First-principles data

When HZO [P-4m2, No. 115] (uniaxial strain ∥ [100]: +2%, transverse dimensions constant) is calculated with DFT (PBE) (remark: doubtful), the reciprocal of the direction-averaged inverse hole effective mass is 1.614 m0. We ran rVV10 on HfSnO4 [P-3m1] (-1% biaxial strain in the (0001) plane) and found that its computed direct gap Eg,dir is 2.362 eV.